First-principles data

formula, space group, system, method, remark, isotropic ¹⁹⁹Hg hyperfine coupling a [MHz], axial ¹⁹⁹Hg hyperfine coupling b (A∥ = a + 2b) [MHz]
IGZO (InGaZnO4), P2/m, "Hg(Ga), Ga and Zn ordered in rows, charge 0, spin 1/2, about Cs symmetry, nucleus: Hg with 5 O at 2.09 to 2.21 Å, part of the defect, 2.18 Å from the atom with the most spin", DFT-HSE06, the isotropic part lacks core polarization, -1941, 135